{"compound": "monoclinic ZrO2", "space_group": "P21/c", "system": "Cl on O's site next to Nb on Zr's site, charge -2, on the O site with 3 Zr at 2.05 to 2.16 Å, atom: Nb with 5 O at 2.03 to 2.25 Å, 1 Cl at 2.46 Å and 1 Zr at 2.74 Å, part of the defect", "method": "r2SCAN", "Bader charge of Nb (ground state) [e]": 1.62}